Relaxed structures from a DFT study of Cu on Ti's site at the coherent twin boundary through the cations on (111) in TiN (Fm-3m)

They can include metastable forms and reference structures, such as a clean host or a free molecule. Learned potentials proposed many of the starting structures, and made any amorphous part.

A guest at one site (CuN126Ti125), relaxed in r2SCAN:
252
Lattice="8.9782 0 0 -4.4891 7.7754 0 0 0 34.3876" pbc="T T T"
Ti 1.497 0.864 1.149
Ti 5.986 3.456 1.146
Ti 1.497 6.048 1.134
Ti 4.491 0.866 1.153
Ti 7.483 0.866 1.153
Ti 0 3.456 1.153
Ti 2.995 3.456 1.153
Ti -1.496 6.047 1.153
Ti 4.491 6.047 1.153
N 0.001 1.728 2.37
N 2.993 1.728 2.37
N 5.987 1.73 2.367
N -1.497 4.32 2.367
N 1.497 4.316 2.365
N 4.491 4.32 2.367
N -2.992 6.912 2.37
N -0.003 6.914 2.365
N 2.997 6.914 2.365
Ti 0.009 0.005 3.592
Ti 2.986 0.005 3.592
Ti 1.497 2.583 3.592
Ti 4.494 2.595 3.586
Ti 7.479 2.594 3.586
Ti 0.007 5.187 3.576
Ti 2.988 5.187 3.576
Ti 5.986 5.18 3.586
Ti 1.497 7.77 3.576
N 1.497 0.865 4.83
N 4.489 0.868 4.818
N 7.484 0.868 4.818
N -0.001 3.453 4.818
N 2.996 3.453 4.818
N 5.987 3.456 4.823
N -1.499 6.048 4.818
N 1.497 6.048 4.783
N 4.494 6.048 4.818
Ti 5.987 1.733 6.039
Ti -1.499 4.318 6.039
Ti 1.497 4.347 6.014
Ti 4.494 4.318 6.039
Ti 0.024 6.899 6.014
Ti 2.971 6.899 6.014
Ti 0.02 1.717 6.071
Ti 2.975 1.717 6.071
Ti -2.992 6.934 6.071
N -1.486 2.587 7.237
N 4.481 2.587 7.237
N 1.497 2.662 7.197
N -2.992 5.195 7.237
N 0.003 5.185 7.227
N 2.992 5.185 7.227
N -1.435 7.741 7.197
N 4.43 7.741 7.197
N 1.497 7.774 7.227
Ti 4.497 0.837 8.524
Ti 7.476 0.836 8.524
Cu 1.497 0.865 8.524
Ti 0.022 3.476 8.524
Ti 2.973 3.476 8.524
Ti 5.987 3.456 8.524
Ti 1.497 6.048 8.524
Ti -1.467 6.056 8.524
Ti 4.462 6.056 8.524
N -1.486 2.587 9.811
N 4.481 2.587 9.811
N -2.992 5.195 9.811
N 0.003 5.185 9.822
N 2.992 5.185 9.822
N 1.497 7.774 9.822
N 1.497 2.662 9.851
N -1.435 7.741 9.851
N 4.43 7.741 9.851
Ti 0.02 1.717 10.977
Ti 2.975 1.717 10.977
Ti 5.987 1.733 11.01
Ti -1.499 4.318 11.01
Ti 1.497 4.347 11.034
Ti 4.494 4.318 11.01
Ti -2.992 6.934 10.977
Ti 0.024 6.899 11.034
Ti 2.971 6.899 11.035
N 1.497 0.865 12.219
N 4.489 0.868 12.23
N 7.484 0.868 12.23
N -0.001 3.453 12.23
N 2.996 3.453 12.23
N 5.987 3.456 12.226
N -1.499 6.048 12.23
N 4.494 6.048 12.23
N 1.497 6.048 12.265
Ti 0.009 0.005 13.457
Ti 2.986 0.005 13.456
Ti 1.497 2.583 13.456
Ti 4.494 2.595 13.463
Ti 7.479 2.594 13.463
Ti 0.007 5.187 13.472
Ti 2.988 5.187 13.472
Ti 5.986 5.18 13.463
Ti 1.497 7.77 13.472
N 0.001 1.728 14.678
N 2.993 1.728 14.678
N 5.987 1.73 14.682
N -1.497 4.32 14.682
N 1.497 4.316 14.684
N 4.491 4.32 14.682
N -2.992 6.912 14.678
N -0.003 6.914 14.684
N 2.997 6.914 14.683
Ti 1.497 0.864 15.899
Ti 4.491 0.866 15.896
Ti 7.483 0.866 15.896
Ti 0 3.456 15.896
Ti 2.995 3.456 15.896
Ti 5.986 3.456 15.903
Ti -1.496 6.047 15.896
Ti 1.497 6.048 15.915
Ti 4.491 6.047 15.896
N 0.001 0 17.121
N 2.994 0 17.121
N 5.987 0.003 17.123
N -1.495 2.592 17.122
N 1.497 2.593 17.121
N 4.489 2.592 17.122
N -2.992 5.185 17.122
N -0.001 5.183 17.123
N 2.995 5.183 17.123
Ti 0.001 1.729 18.347
Ti 2.994 1.729 18.346
Ti 5.987 1.726 18.345
Ti -1.493 4.321 18.345
Ti 1.497 4.319 18.347
Ti 4.488 4.321 18.345
Ti -2.992 6.912 18.347
Ti 0 6.912 18.347
Ti 2.994 6.912 18.347
N 1.497 0.865 19.562
N 4.49 0.865 19.564
N 7.483 0.865 19.564
N 0.001 3.456 19.564
N 2.994 3.456 19.564
N 5.987 3.456 19.561
N -1.495 6.048 19.564
N 1.497 6.048 19.562
N 4.49 6.048 19.564
Ti 0.002 0.001 20.777
Ti 2.993 0.001 20.777
Ti 5.987 0.001 20.778
Ti -1.496 2.593 20.778
Ti 1.497 2.591 20.777
Ti 4.49 2.593 20.778
Ti -2.992 5.184 20.778
Ti 0.001 5.184 20.778
Ti 2.994 5.184 20.778
N 0.001 1.728 22.015
N 2.993 1.728 22.015
N 5.986 1.728 22.015
N -1.495 4.32 22.015
N 1.497 4.32 22.015
N 4.49 4.32 22.015
N -2.992 6.912 22.015
N 0.001 6.912 22.015
N 2.994 6.912 22.015
Ti 1.497 0.865 23.235
Ti 4.49 0.865 23.235
Ti 7.483 0.865 23.235
Ti 0.001 3.456 23.235
Ti 2.994 3.456 23.235
Ti 5.986 3.456 23.234
Ti -1.495 6.048 23.235
Ti 1.497 6.048 23.236
Ti 4.49 6.048 23.235
N 0.001 0 24.424
N 2.994 0 24.424
N 5.986 0.001 24.424
N -1.496 2.592 24.424
N 1.497 2.593 24.424
N 4.49 2.592 24.424
N -2.992 5.184 24.424
N 0.001 5.184 24.424
N 2.994 5.184 24.424
Ti 0.001 1.729 25.718
Ti 2.994 1.729 25.718
Ti 5.986 1.728 25.718
Ti -1.495 4.32 25.718
Ti 1.497 4.32 25.718
Ti 4.49 4.32 25.718
Ti -2.992 6.912 25.718
Ti 0.001 6.912 25.718
Ti 2.994 6.912 25.718
N 0.001 0 27.012
N 2.994 0 27.012
N 5.986 0.001 27.012
N -1.496 2.592 27.012
N 1.497 2.593 27.012
N 4.49 2.592 27.012
N -2.992 5.184 27.012
N 0.001 5.184 27.012
N 2.994 5.184 27.012
Ti 1.497 0.865 28.201
Ti 4.49 0.865 28.201
Ti 7.483 0.865 28.201
Ti 0.001 3.456 28.201
Ti 2.994 3.456 28.201
Ti 5.986 3.456 28.202
Ti -1.495 6.048 28.201
Ti 1.497 6.048 28.2
Ti 4.49 6.048 28.201
N 0.001 1.728 29.421
N 2.993 1.728 29.421
N 5.986 1.728 29.421
N -1.495 4.32 29.421
N 1.497 4.32 29.421
N 4.49 4.32 29.421
N -2.992 6.912 29.421
N 0.001 6.912 29.421
N 2.994 6.912 29.421
Ti 0.002 0.001 30.659
Ti 2.993 0.001 30.659
Ti 5.987 0.001 30.658
Ti -1.496 2.593 30.658
Ti 1.497 2.591 30.659
Ti 4.49 2.593 30.658
Ti -2.992 5.184 30.658
Ti 0.001 5.184 30.658
Ti 2.994 5.184 30.658
N 1.497 0.865 31.874
N 4.49 0.865 31.872
N 7.483 0.865 31.872
N 0.001 3.456 31.872
N 2.994 3.456 31.872
N 5.987 3.456 31.875
N -1.495 6.048 31.872
N 1.497 6.048 31.874
N 4.49 6.048 31.872
Ti 0.001 1.729 33.089
Ti 2.994 1.729 33.09
Ti 5.987 1.726 33.091
Ti -1.493 4.321 33.092
Ti 1.497 4.319 33.089
Ti 4.488 4.321 33.091
Ti -2.992 6.912 33.089
Ti 0 6.912 33.089
Ti 2.994 6.912 33.089
N 0.001 0 34.315
N 2.994 0 34.315
N 5.987 0.003 34.313
N -1.495 2.592 34.314
N 1.497 2.593 34.315
N 4.489 2.592 34.314
N -2.992 5.185 34.314
N -0.001 5.183 34.313
N 2.995 5.183 34.313

A guest at one site (CuN126Ti125), relaxed in r2SCAN:
252
Lattice="8.9782 0 0 -4.4891 7.7754 0 0 0 34.3876" pbc="T T T"
Ti 5.985 3.456 1.146
Ti 1.496 6.048 1.136
Ti 1.496 0.864 1.15
Ti 4.489 0.865 1.153
Ti 7.482 0.865 1.153
Ti -0.001 3.455 1.153
Ti 2.994 3.455 1.153
Ti -1.497 6.047 1.153
Ti 4.49 6.047 1.153
N 0.001 1.728 2.37
N 2.992 1.728 2.37
N 5.985 1.73 2.367
N -1.498 4.319 2.367
N 1.496 4.315 2.365
N 4.491 4.319 2.367
N -2.993 6.912 2.37
N -0.004 6.914 2.365
N 2.997 6.914 2.365
Ti 0.007 0.004 3.591
Ti 2.986 0.004 3.591
Ti 1.496 2.584 3.591
Ti 4.492 2.593 3.586
Ti 7.479 2.593 3.586
Ti 0.006 5.187 3.573
Ti 2.987 5.187 3.573
Ti 5.985 5.18 3.586
Ti 1.496 7.769 3.573
N 1.496 0.864 4.826
N 4.488 0.867 4.818
N 7.483 0.867 4.818
N -0.002 3.453 4.818
N 2.995 3.453 4.818
N 5.985 3.456 4.821
N -1.5 6.047 4.818
N 1.496 6.048 4.781
N 4.492 6.047 4.818
Ti 5.985 1.733 6.038
Ti -1.501 4.317 6.038
Ti 1.496 4.345 6.014
Ti 4.493 4.317 6.038
Ti 0.022 6.899 6.014
Ti 2.971 6.899 6.014
Ti 0.025 1.713 6.078
Ti 2.968 1.713 6.078
Ti -2.993 6.94 6.078
N -1.487 2.586 7.236
N 4.48 2.586 7.236
N 1.496 2.659 7.191
N -2.993 5.194 7.236
N 0.001 5.184 7.225
N 2.991 5.184 7.225
N -1.438 7.742 7.191
N 4.431 7.742 7.191
N 1.496 7.774 7.225
Ti 4.496 0.836 8.517
Ti 7.475 0.836 8.517
Ti 0.021 3.476 8.517
Ti 2.972 3.476 8.517
Ti 5.985 3.456 8.526
Ti 1.496 6.048 8.524
Ti -1.469 6.056 8.517
Ti 4.461 6.056 8.517
Cu 1.496 0.864 8.748
N -1.487 2.586 9.81
N 4.48 2.586 9.81
N 1.496 2.666 9.846
N -2.993 5.194 9.81
N 0.002 5.185 9.821
N 2.991 5.185 9.821
N -1.432 7.738 9.846
N 4.425 7.738 9.846
N 1.496 7.773 9.821
Ti 0.01 1.722 10.99
Ti 2.983 1.722 10.99
Ti 5.985 1.731 11.01
Ti -1.499 4.318 11.01
Ti 1.496 4.346 11.036
Ti 4.492 4.318 11.01
Ti -2.993 6.923 10.99
Ti 0.023 6.898 11.036
Ti 2.97 6.898 11.036
N 1.496 0.864 12.219
N 4.488 0.868 12.231
N 7.483 0.868 12.231
N -0.003 3.453 12.231
N 2.995 3.453 12.231
N 5.985 3.456 12.226
N -1.5 6.047 12.231
N 4.493 6.047 12.231
N 1.496 6.048 12.263
Ti 0.009 0.005 13.458
Ti 2.984 0.005 13.458
Ti 1.496 2.582 13.458
Ti 4.494 2.595 13.465
Ti 7.477 2.595 13.465
Ti 0.005 5.187 13.471
Ti 2.988 5.187 13.471
Ti 5.985 5.178 13.465
Ti 1.496 7.769 13.471
N 0 1.728 14.68
N 2.993 1.728 14.68
N 5.985 1.729 14.684
N -1.497 4.319 14.684
N 1.496 4.316 14.685
N 4.49 4.319 14.684
N -2.993 6.912 14.68
N -0.003 6.913 14.685
N 2.996 6.913 14.685
Ti 1.496 0.864 15.902
Ti 4.489 0.866 15.897
Ti 7.482 0.866 15.897
Ti -0.002 3.455 15.897
Ti 2.994 3.455 15.897
Ti 5.985 3.456 15.904
Ti -1.498 6.046 15.897
Ti 1.496 6.048 15.917
Ti 4.49 6.046 15.897
N 0 0 17.123
N 2.993 0 17.123
N 5.985 0.002 17.124
N -1.496 2.591 17.124
N 1.496 2.592 17.123
N 4.489 2.591 17.124
N -2.993 5.184 17.124
N -0.002 5.183 17.124
N 2.994 5.183 17.124
Ti 0 1.728 18.348
Ti 2.993 1.728 18.348
Ti 5.985 1.725 18.345
Ti -1.494 4.321 18.345
Ti 1.496 4.319 18.347
Ti 4.487 4.321 18.345
Ti -2.993 6.911 18.348
Ti -0.001 6.912 18.347
Ti 2.993 6.912 18.347
N 1.496 0.864 19.563
N 4.489 0.864 19.565
N 7.482 0.864 19.565
N 0 3.456 19.565
N 2.993 3.456 19.565
N 5.985 3.456 19.562
N -1.497 6.048 19.565
N 1.496 6.048 19.563
N 4.489 6.048 19.565
Ti 0 0 20.779
Ti 2.992 0 20.779
Ti 5.985 0 20.78
Ti -1.497 2.592 20.779
Ti 1.496 2.591 20.779
Ti 4.49 2.592 20.779
Ti -2.993 5.183 20.779
Ti 0 5.184 20.78
Ti 2.993 5.184 20.78
N 0 1.728 22.016
N 2.992 1.728 22.016
N 5.985 1.728 22.016
N -1.496 4.32 22.016
N 1.496 4.319 22.016
N 4.489 4.32 22.016
N -2.993 6.912 22.016
N 0 6.912 22.016
N 2.993 6.912 22.016
Ti 1.496 0.864 23.236
Ti 4.489 0.864 23.235
Ti 7.482 0.864 23.235
Ti 0 3.456 23.235
Ti 2.993 3.456 23.235
Ti 5.985 3.456 23.234
Ti -1.496 6.047 23.235
Ti 1.496 6.048 23.236
Ti 4.489 6.047 23.235
N 0 0 24.425
N 2.993 0 24.425
N 5.985 0 24.425
N -1.497 2.592 24.425
N 1.496 2.592 24.425
N 4.489 2.592 24.425
N -2.993 5.183 24.425
N 0 5.184 24.425
N 2.993 5.184 24.425
Ti 0 1.728 25.719
Ti 2.993 1.728 25.719
Ti 5.985 1.728 25.719
Ti -1.496 4.32 25.719
Ti 1.496 4.319 25.719
Ti 4.489 4.32 25.719
Ti -2.993 6.911 25.719
Ti 0 6.912 25.719
Ti 2.993 6.912 25.719
N 0 0 27.013
N 2.993 0 27.013
N 5.985 0 27.013
N -1.497 2.592 27.013
N 1.496 2.592 27.013
N 4.489 2.592 27.013
N -2.993 5.183 27.013
N 0 5.184 27.013
N 2.993 5.184 27.013
Ti 1.496 0.864 28.201
Ti 4.489 0.864 28.202
Ti 7.482 0.864 28.202
Ti 0 3.456 28.202
Ti 2.993 3.456 28.202
Ti 5.985 3.456 28.202
Ti -1.496 6.047 28.202
Ti 1.496 6.048 28.2
Ti 4.489 6.047 28.202
N 0 1.728 29.421
N 2.993 1.728 29.421
N 5.985 1.728 29.421
N -1.496 4.32 29.421
N 1.496 4.32 29.421
N 4.489 4.32 29.421
N -2.993 6.912 29.421
N 0 6.911 29.421
N 2.993 6.911 29.421
Ti 0.001 0.001 30.659
Ti 2.992 0.001 30.659
Ti 5.985 0 30.659
Ti -1.496 2.592 30.659
Ti 1.496 2.591 30.659
Ti 4.489 2.592 30.659
Ti -2.993 5.184 30.659
Ti 0 5.184 30.659
Ti 2.993 5.184 30.659
N 1.496 0.864 31.874
N 4.489 0.864 31.873
N 7.482 0.864 31.873
N 0 3.456 31.873
N 2.993 3.456 31.873
N 5.985 3.456 31.875
N -1.496 6.048 31.873
N 1.496 6.048 31.874
N 4.489 6.048 31.873
Ti -0.001 1.728 33.089
Ti 2.993 1.728 33.089
Ti 5.985 1.726 33.091
Ti -1.495 4.321 33.091
Ti 1.496 4.319 33.088
Ti 4.488 4.321 33.091
Ti -2.993 6.911 33.089
Ti -0.001 6.912 33.088
Ti 2.993 6.912 33.088
N 0 0 34.314
N 2.993 0 34.314
N 5.985 0.002 34.313
N -1.496 2.591 34.314
N 1.496 2.592 34.314
N 4.488 2.591 34.314
N -2.993 5.184 34.314
N -0.002 5.183 34.313
N 2.994 5.183 34.313

A guest at one site (CuN126Ti125), relaxed in r2SCAN:
252
Lattice="8.9782 0 0 -4.4891 7.7754 0 0 0 34.3876" pbc="T T T"
Cu 1.496 0.864 0.993
Ti 5.985 3.456 1.148
Ti 1.496 6.048 1.131
Ti 4.461 0.865 1.164
Ti 7.51 0.865 1.164
Ti 0.013 3.431 1.164
Ti 2.98 3.431 1.164
Ti -1.511 6.071 1.164
Ti 4.504 6.071 1.164
N -0.037 1.749 2.408
N 3.03 1.749 2.408
N 5.985 1.726 2.368
N -1.495 4.32 2.368
N 1.496 4.32 2.368
N 4.488 4.32 2.368
N -2.993 6.868 2.408
N 0 6.911 2.368
N 2.992 6.911 2.368
Ti 0.024 0.014 3.555
Ti 2.969 0.014 3.555
Ti 1.496 2.565 3.555
Ti 4.528 2.614 3.614
Ti 7.443 2.614 3.614
Ti 5.985 5.139 3.614
Ti 0.006 5.187 3.579
Ti 2.986 5.187 3.579
Ti 1.496 7.768 3.579
N 1.496 0.864 4.821
N 4.486 0.861 4.82
N 7.485 0.861 4.82
N 0.004 3.454 4.82
N 2.989 3.454 4.82
N 1.496 6.048 4.823
N -1.495 6.052 4.82
N 4.488 6.052 4.82
N 5.985 3.456 4.858
Ti 0.005 1.725 6.044
Ti 2.988 1.725 6.044
Ti 5.985 1.741 6.041
Ti -1.508 4.313 6.041
Ti 1.496 4.325 6.044
Ti 4.501 4.313 6.041
Ti -2.993 6.917 6.044
Ti 0.004 6.909 6.044
Ti 2.988 6.909 6.044
N 0 0 7.23
N 2.993 0 7.23
N 5.985 0.001 7.231
N -1.493 2.59 7.235
N 1.496 2.592 7.23
N 4.485 2.59 7.235
N -2.993 5.188 7.235
N 0 5.183 7.231
N 2.993 5.183 7.231
Ti 1.496 0.864 8.525
Ti 4.489 0.863 8.525
Ti 7.482 0.863 8.525
Ti 0.001 3.456 8.525
Ti 2.992 3.456 8.525
Ti 5.985 3.456 8.535
Ti -1.495 6.048 8.525
Ti 1.496 6.048 8.53
Ti 4.488 6.048 8.525
N -0.001 0 9.82
N 2.993 0 9.82
N 5.985 0 9.82
N -1.495 2.591 9.821
N 1.496 2.593 9.82
N 4.488 2.591 9.821
N -2.993 5.185 9.821
N 0 5.184 9.82
N 2.993 5.184 9.82
Ti -0.001 1.728 11.008
Ti 2.993 1.728 11.008
Ti 5.985 1.727 11.009
Ti -1.496 4.32 11.009
Ti 1.496 4.32 11.01
Ti 4.489 4.32 11.009
Ti -2.993 6.911 11.008
Ti 0 6.911 11.01
Ti 2.993 6.911 11.01
N 1.496 0.864 12.228
N 4.489 0.864 12.229
N 7.482 0.864 12.229
N 0 3.455 12.229
N 2.993 3.455 12.229
N 5.985 3.456 12.228
N -1.497 6.047 12.229
N 1.496 6.048 12.228
N 4.49 6.047 12.229
Ti 0.001 0 13.467
Ti 2.992 0 13.467
Ti -1.496 2.592 13.468
Ti 1.496 2.591 13.467
Ti 4.489 2.592 13.468
Ti -2.993 5.183 13.468
Ti 0.001 5.184 13.467
Ti 2.992 5.184 13.467
Ti 1.496 7.774 13.467
N 0 1.728 14.681
N 2.993 1.728 14.681
N 5.985 1.728 14.681
N -1.496 4.32 14.681
N 1.496 4.32 14.682
N 4.489 4.32 14.681
N -2.993 6.912 14.681
N 0 6.911 14.682
N 2.993 6.911 14.682
Ti 1.496 0.864 15.897
Ti 4.49 0.864 15.897
Ti 7.481 0.864 15.897
Ti 0 3.456 15.897
Ti 2.993 3.456 15.897
Ti 5.985 3.456 15.898
Ti -1.496 6.047 15.897
Ti 1.496 6.048 15.898
Ti 4.489 6.047 15.897
N 0 0 17.122
N 2.993 0 17.122
N 5.985 0 17.122
N -1.496 2.592 17.122
N 1.496 2.592 17.122
N 4.489 2.592 17.122
N -2.993 5.184 17.122
N 0 5.184 17.122
N 2.993 5.184 17.122
Ti 0 1.728 18.347
Ti 2.993 1.728 18.347
Ti 5.985 1.728 18.347
Ti -1.496 4.32 18.347
Ti 1.496 4.32 18.347
Ti 4.489 4.32 18.347
Ti -2.993 6.911 18.347
Ti 0 6.911 18.347
Ti 2.993 6.911 18.347
N 1.496 0.864 19.563
N 4.489 0.864 19.563
N 7.482 0.864 19.563
N 0 3.456 19.563
N 2.993 3.456 19.563
N 5.985 3.456 19.563
N -1.496 6.048 19.563
N 1.496 6.048 19.563
N 4.489 6.048 19.563
Ti 0 0 20.778
Ti 2.993 0 20.778
Ti 5.985 0 20.777
Ti -1.496 2.592 20.778
Ti 1.496 2.592 20.778
Ti 4.489 2.592 20.778
Ti -2.993 5.184 20.778
Ti 0 5.183 20.777
Ti 2.993 5.183 20.777
N 0 1.728 22.016
N 2.993 1.728 22.016
N 5.985 1.728 22.016
N -1.496 4.32 22.016
N 1.496 4.32 22.016
N 4.489 4.32 22.016
N -2.993 6.912 22.016
N 0 6.911 22.016
N 2.993 6.911 22.016
Ti 1.496 0.864 23.235
Ti 4.489 0.864 23.235
Ti 7.482 0.864 23.235
Ti 0 3.456 23.235
Ti 2.993 3.456 23.235
Ti 5.985 3.456 23.234
Ti -1.497 6.047 23.235
Ti 1.496 6.048 23.234
Ti 4.489 6.047 23.235
N 0 0 24.426
N 2.993 0 24.426
N 5.985 -0.001 24.424
N -1.497 2.592 24.424
N 1.496 2.592 24.426
N 4.489 2.592 24.424
N -2.993 5.183 24.424
N 0.001 5.184 24.424
N 2.992 5.184 24.424
Ti 0.001 1.727 25.719
Ti 2.992 1.727 25.719
Ti 5.985 1.727 25.721
Ti -1.496 4.32 25.721
Ti 1.496 4.32 25.718
Ti 4.488 4.32 25.721
Ti -2.993 6.912 25.719
Ti 0 6.911 25.718
Ti 2.993 6.911 25.718
N 0 0 27.015
N 2.993 0 27.015
N 5.985 0.001 27.013
N -1.497 2.592 27.011
N 1.496 2.592 27.015
N 4.489 2.592 27.011
N -2.993 5.183 27.011
N -0.001 5.183 27.013
N 2.994 5.183 27.013
Ti 1.496 0.864 28.207
Ti 4.487 0.868 28.201
Ti 7.484 0.868 28.201
Ti -0.002 3.452 28.201
Ti 2.995 3.452 28.201
Ti 5.985 3.456 28.202
Ti -1.501 6.047 28.201
Ti 1.496 6.048 28.189
Ti 4.493 6.047 28.201
N 0 1.728 29.423
N 2.993 1.728 29.423
N 5.985 1.728 29.42
N -1.496 4.32 29.42
N 1.496 4.318 29.417
N 4.489 4.32 29.42
N -2.993 6.911 29.423
N -0.002 6.912 29.417
N 2.994 6.912 29.417
Ti 0.004 0.003 30.663
Ti 2.988 0.003 30.663
Ti 5.985 0 30.659
Ti -1.497 2.592 30.661
Ti 1.496 2.587 30.663
Ti 4.49 2.592 30.661
Ti -2.993 5.183 30.661
Ti 0 5.184 30.659
Ti 2.992 5.184 30.659
N 1.496 6.048 31.844
N 1.496 0.864 31.883
N 4.487 0.866 31.876
N 7.484 0.866 31.876
N -0.001 3.452 31.876
N 2.994 3.452 31.876
N 5.985 3.456 31.878
N -1.5 6.048 31.876
N 4.493 6.048 31.876
Ti 0.005 1.725 33.11
Ti 2.987 1.725 33.11
Ti 5.985 1.723 33.095
Ti -1.493 4.322 33.095
Ti 1.496 4.35 33.054
Ti 4.485 4.322 33.095
Ti -2.993 6.918 33.11
Ti 0.026 6.896 33.054
Ti 2.967 6.896 33.054
N 5.985 0.001 34.315
N -1.495 2.591 34.32
N 4.487 2.591 34.32
N 1.496 2.656 34.279
N -2.993 5.186 34.32
N -0.001 5.183 34.315
N 2.993 5.183 34.315
N -1.441 7.743 34.279
N 4.433 7.743 34.279
